{"compound": "Th2K3RbTe6", "space_group": "No. 12", "method": "r²SCAN+rVV10", "NN Th–Te separation [angstrom]": 2.97, "NN K–Te separation [angstrom]": 3.36, "NN Rb–Te separation [angstrom]": 3.51}
{"compound": "Sn4Pd2Ni", "space_group": "No. 12", "method": "DFT-r2SCAN", "NN Ni–Sn separation [angstrom]": 2.58, "NN Pd–Sn separation [angstrom]": 2.69}
{"compound": "CmI2Cl", "space_group": "No. 12", "method": "r²SCAN+rVV10", "shortest Cm–Cl bond length [angstrom]": 2.71, "shortest Cm–I bond length [angstrom]": 3.08}
{"compound": "Co2Sc6Sb", "space_group": "No. 71", "method": "DFT-r2SCAN", "nearest-neighbour Co–Co distance [angstrom]": 2.18, "NN Sc–Co separation [angstrom]": 2.45, "NN Sc–Sb separation [angstrom]": 2.90}
{"compound": "ZnMgCaF6", "space_group": "No. 163", "method": "DFT-r2SCAN", "NN Mg–F separation [angstrom]": 1.98, "NN Zn–F separation [angstrom]": 2.03, "NN Ca–F separation [angstrom]": 2.28}
{"compound": "La2Ni4SnGe3", "space_group": "P-4m2", "method": "DFT-r2SCAN", "NN Ni–Ge separation [angstrom]": 2.41, "NN Ni–Sn separation [angstrom]": 2.52, "NN La–Ni separation [angstrom]": 3.17}
{"compound": "FeWNb14", "space_group": "No. 65", "method": "DFT-r2SCAN", "NN Nb–Fe separation [angstrom]": 2.75, "NN Nb–W separation [angstrom]": 2.75, "nearest-neighbour Nb–Nb distance [angstrom]": 2.83}
{"compound": "AlGaCu2Pd2Ti2", "space_group": "No. 115", "method": "DFT-r2SCAN", "NN Pd–Al separation [angstrom]": 2.63, "NN Ti–Pd separation [angstrom]": 2.63, "NN Ti–Cu separation [angstrom]": 2.64, "NN Cu–Ga separation [angstrom]": 2.65}
{"compound": "Pu2ScCs3Te6", "space_group": "No. 12", "method": "r²SCAN+rVV10", "NN Sc–Te separation [angstrom]": 2.98, "NN Pu–Te separation [angstrom]": 3.15, "NN Cs–Te separation [angstrom]": 3.75}
{"compound": "CeK2I4Cl2", "space_group": "No. 12", "method": "r²SCAN+rVV10", "NN Ce–Cl separation [angstrom]": 2.60, "NN Ce–I separation [angstrom]": 3.01, "NN K–Cl separation [angstrom]": 3.15}
{"compound": "BiSnZn2Ba", "space_group": "No. 129", "method": "r²SCAN+rVV10", "NN Zn–Sn separation [angstrom]": 2.61, "NN Zn–Bi separation [angstrom]": 2.90, "NN Ba–Zn separation [angstrom]": 3.56}
{"compound": "Ir4NbY2Si3", "space_group": "No. 115", "method": "DFT-r2SCAN", "NN Ir–Si separation [angstrom]": 2.39, "NN Nb–Ir separation [angstrom]": 2.53, "NN Y–Si separation [angstrom]": 3.11}
{"compound": "SnAlBrCl4", "space_group": "No. 12", "method": "r²SCAN+rVV10", "NN Al–Cl separation [angstrom]": 2.13, "NN Sn–Br separation [angstrom]": 2.72}
{"compound": "AuCuPt4", "space_group": "No. 123", "method": "DFT-r2SCAN", "NN Pt–Cu separation [angstrom]": 2.64, "nearest-neighbour Au–Au distance [angstrom]": 2.77, "nearest-neighbour Pt–Pt distance [angstrom]": 2.77}
{"compound": "SnPd6Cr", "space_group": "No. 123", "method": "DFT-r2SCAN", "NN Cr–Pd separation [angstrom]": 2.75, "nearest-neighbour Pd–Pd distance [angstrom]": 2.75, "NN Pd–Sn separation [angstrom]": 2.81}
{"compound": "Al5Y", "space_group": "No. 182", "method": "DFT-r2SCAN", "nearest-neighbour Al–Al distance [angstrom]": 2.67, "NN Y–Al separation [angstrom]": 3.15}
{"compound": "SnBi2Ag3Te6", "space_group": "No. 12", "method": "r²SCAN+rVV10", "NN Ag–Te separation [angstrom]": 2.97, "NN Sn–Te separation [angstrom]": 3.10, "NN Bi–Te separation [angstrom]": 3.12}
{"compound": "AlAg4Mg3", "space_group": "No. 139", "method": "DFT-r2SCAN", "NN Ag–Al separation [angstrom]": 2.79, "NN Mg–Ag separation [angstrom]": 2.79}
{"compound": "C3H4N6O2", "space_group": "P21/c", "method": "r²SCAN+rVV10", "NN C–H separation [angstrom]": 1.09, "NN O–N separation [angstrom]": 1.23, "nearest-neighbour N–N distance [angstrom]": 1.30, "NN C–N separation [angstrom]": 1.32}
{"compound": "MgPd2Si", "space_group": "Pnma", "method": "DFT-r2SCAN", "NN Pd–Si separation [angstrom]": 2.43, "NN Mg–Si separation [angstrom]": 2.72}
{"compound": "NbRb5S4Cl2", "space_group": "No. 38", "method": "r²SCAN+rVV10", "NN Nb–S separation [angstrom]": 2.27, "NN Rb–S separation [angstrom]": 3.21, "NN Rb–Cl separation [angstrom]": 3.24}
{"compound": "Na3ErSb2Te6", "space_group": "C2/m", "method": "r²SCAN+rVV10", "NN Er–Te separation [angstrom]": 3.06, "NN Sb–Te separation [angstrom]": 3.07, "NN Na–Te separation [angstrom]": 3.19}
{"compound": "Sc3RhGaAl2Si2", "space_group": "Amm2", "method": "DFT-r2SCAN", "NN Ga–Si separation [angstrom]": 2.54, "NN Al–Si separation [angstrom]": 2.55, "NN Rh–Al separation [angstrom]": 2.55, "NN Sc–Rh separation [angstrom]": 2.74}
{"compound": "CuPd3Mn2", "space_group": "No. 47", "method": "DFT-r2SCAN", "NN Mn–Pd separation [angstrom]": 2.66, "NN Pd–Cu separation [angstrom]": 2.66}